First-principles data

MgAu5In2 (space group I4/mmm) / r2SCAN / N(EF) including spin-orbit coupling: 0.28 per eV per atom
C8H10Cl2MnN4O2 (space group C2/c) / r2SCAN+rVV10 shifted to the HSE06 gap / real part of the refractive index at 589 nm with the electric field 24° off the a axis: 1.76 / refractive index for 589 nm light polarised parallel to the b-axis: 1.76 / refractive index at 589 nm at 57° to the c axis: 1.91
PSb3Zr5 (space group P63/mcm, no. 193) / r2SCAN / B0: 118 GPa
N8Sr4Th3U (space group R-3m, no. 166) / r2SCAN / E_f: -1.50 eV per atom
Au3GeIn2 (space group Cmc21, no. 36) / r2SCAN / number of 5d electrons per gold atom in filled states: 9.6 / Au 5d-band center vs. EF (occupied states): -4.90 eV / number of 5s electrons per indium atom in filled states: 1.4 / In 5s-band center vs. EF (occupied states): -5.12 eV / number of 5p electrons per indium atom in filled states: 1.9 / In 5p-band center vs. EF (occupied states): -3.99 eV
BiIn2Sn4 (space group Cmmm, no. 65) / r2SCAN / number of 5s electrons per indium atom in filled states: 1.3 / In 5s-band center vs. EF (occupied states): -4.71 eV / number of 5p electrons per indium atom in filled states: 1.7 / In 5p-band center vs. EF (occupied states): -3.62 eV / number of 5s electrons per tin atom in filled states: 1.7 / Sn 5s-band center vs. EF (occupied states): -6.54 eV
Cr2FePt9 (space group P4/mmm, no. 123) / r2SCAN / elastic modulus c11: 342 GPa / elastic modulus c12: 193 GPa / elastic modulus c13: 195 GPa / elastic modulus c33: 340 GPa / elastic modulus c44: 110 GPa / elastic modulus c66: 116 GPa
C6H11ClNO2Rh (space group P-1, no. 2) / r2SCAN+rVV10 / B/G: 2.92 / compressional wave velocity: 2.77 km/s / speed of sound (transverse waves): 1.34 km/s / average sound speed v_avg: 1.51 km/s / Debye temperature: 206 K / minimum lattice thermal conductivity: 0.64 W/m-K